Crystal & Space group & System & Method & Result \\
\hline
intermetallic Pt4Ag2InGa & No. 123 & -2% biaxial strain in the (001) plane & PET-MAD-S 1.6 (machine-learned potential) & elastic strain energy 7.765 meV per atom; ⟨σ∥⟩ (tension positive) -3.958 GPa \\
lanthanum yttrium lutetium oxide La2Y3LuO9 & No. 156 & -3.6% uniaxial strain along [0001], other dimensions held & DFT (r2SCAN) & elastic strain energy 10.60 meV per atom; stress along the uniaxial loading direction (positive for tension) -6.186 GPa \\
strontium copper oxide Sr2Cu2O5 & No. 55 & +2.4% uniaxial strain along [100] & PET-OMAD-S (machine-learned potential) & elastic strain energy 2.572 meV per atom; stress along the uniaxial loading direction (positive for tension) 2.804 GPa \\
uranium rhenium boride UReB3 & No. 194 & +0.8% uniaxial strain along [11-20] & MACE-MPA-0 (machine-learned potential) & elastic strain energy 1.086 meV per atom; stress along the uniaxial loading direction (positive for tension) 3.776 GPa \\